Simulation summary

* monoclinic hafnia, Sr(Hf)-W(Hf) complex, global-minimum configuration found for each charge state: DFT-r2SCAN (remark: not checked against measurements) P_min (q = 0), lowest principal value of the elastic dipole tensor P_ij (P > 0 for expansion) 4.9 eV, middle principal value of the elastic dipole tensor P_ij at q = 0 (positive = expands the crystal) 12.4 eV, P_1 in the 0 charge state (elastic dipole principal values ordered P_1 ≥ P_2 ≥ P_3, positive for dilatation of the crystal) 15.1 eV
* c-silicon, Bi(Si)-C(Si) complex, global-minimum configuration found for each charge state: DD-r²SCAN P_min (q = +1, E_F at VBM), lowest principal value of the elastic dipole tensor P_ij (P > 0 for expansion) -5.4 eV, intermediate principal value of the force dipole tensor (elastic dipole, positive for dilation of the crystal) in the +1 charge state, E_F at the valence band top -5.4 eV, elastic dipole tensor, max. principal value (q = +1, E_F at VBM, > 0 for expansion) -2.7 eV
* 4H-silicon carbide, Si-site vanadium, global-minimum configuration found for each charge state: DFT-r2SCAN (remark: not checked against measurements) P_min (q = 0), lowest principal value of the elastic dipole tensor P_ij (P > 0 for expansion) 3.1 eV, middle principal value of the elastic dipole tensor P_ij at q = 0 (positive = expands the crystal) 5.4 eV, P_1 in the 0 charge state (elastic dipole principal values ordered P_1 ≥ P_2 ≥ P_3, positive for dilatation of the crystal) 7.7 eV
* alpha-quartz SiO2 in P3221, C on O's site next to N on O's site, in its lowest form at each charge: DD-r²SCAN (remark: depends on the cell's size; not checked against measurements) P_min (q = +1, E_F at VBM), lowest principal value of the elastic dipole tensor P_ij (P > 0 for expansion) -13.9 eV, intermediate principal value of the force dipole tensor (elastic dipole, positive for dilation of the crystal) in the +1 charge state, E_F at the valence band top -3.9 eV, elastic dipole tensor, max. principal value (q = +1, E_F at VBM, > 0 for expansion) 1.6 eV